Computed values

formula  symmetry  case  method  remark  surface energy [J/m²]
La2AgCu  Pmc21  (110) surface, 11.0 Å film  BEEF-vdW  doubtful: it includes the strain energy of another functional's geometry  0.96
(11-20) Pd3AuSn6 surface  R-3m, rhombohedral  slab thickness = 8.8 Å  r²SCAN+SOC  doubtful: it includes the strain energy of another functional's geometry  0.72
FeB4  Pnnm  (001) surface, 9.0 Å film  GGA-PBEsol  -  2.85
(100) RbNaO surface  P4/nmm, tetragonal  slab thickness = 4.0 Å  r²SCAN  -  0.23
(010) AgInHfS3 surface  Cmcm, orthorhombic  slab thickness = 22.5 Å  r²SCAN  doubtful: it includes the strain energy of another functional's geometry  0.40
(10-10) Y3ZnAl2 surface  P-3m1, trigonal  slab thickness = 4.4 Å  HSE06  doubtful: it includes the strain energy of another functional's geometry  1.26
NbFeGe  Pnma  (010) surface, 7.6 Å film  vdW-DF  doubtful: it includes the strain energy of another functional's geometry  1.75
(10-11) Sc2Hf3N4 surface  P-3m1, trigonal  slab thickness = 8.1 Å  r²SCAN  -  2.35
(010) Sc6SiSe3S2 surface  C2/m, monoclinic  slab thickness = 11.2 Å  GGA-PBEsol  -  1.08
(101) MgSc4Ag surface  P4/mmm, tetragonal  slab thickness = 12.6 Å  HSE12  doubtful: it includes the strain energy of another functional's geometry  1.34
(110) V5Cr4 surface  I4/mmm, tetragonal  slab thickness = 12.3 Å  mBEEF  doubtful: it includes the strain energy of another functional's geometry  2.91
(100) Ga5PAs4 surface  I-4m2, tetragonal  slab thickness = 6.0 Å  HSE06  -  0.74